Q: What does r2SCAN meta-GGA give for a Ga atom (bonded to 5 O; 2.54 Å from the defect) at interstitial H (charge -1; as a hydroxyl; nearest metals Ga at 2.5 Å, In at 2.6 Å, Zn at 2.8 Å, Zn at 2.9 Å and In at 3.1 Å) in amorphous InGaZnO4 (remark: not checked against measurements; a learned potential made the glass; it may ionize in a larger cell; metals trap two of the electrons, and in HSE06 such forms are almost never as stable as charge +1; without the cell's charged background, about 0.2 eV higher per unit of positive charge; with the core hole its sign may differ)?
A: The initial-state Ga 1s core-level binding energy shift relative to the Ga average in the defect-free film is 0.23 eV and the initial-state chemical shift of the Ga 1s XPS binding energy from the same atom's defect-free value is 0.13 eV.

Task: estimate the transition-state theory on r²SCAN+rVV10 result for the reaction [C6H4N3]* + MoO2Cl2 → Cl* + [C6H4N3]MoO2Cl at a full inhibitor layer of benzotriazole (bound by benzotriazole + OH* → C6H4N3* + H2O; 2.1 per nm²) on amorphous SiO2 with 4.1×10¹⁴ OH/cm² (1.45 nm² supercell, gas pressure 10 Pa) (remark: not checked against measurements; an unconfirmed saddle; one patch of a glass that a learned potential made; the slab has a lower form; with estimated vibrations).
Answer: log₁₀ of the net reaction rate per surface site (s⁻¹) at 250 °C, side reactions ignored -3.2, log₁₀ of the net reaction rate per surface site (s⁻¹) at 400 °C, side reactions ignored -2.6 and log₁₀ of the net reaction rate per surface site (s⁻¹) at 550 °C, side reactions ignored -2.1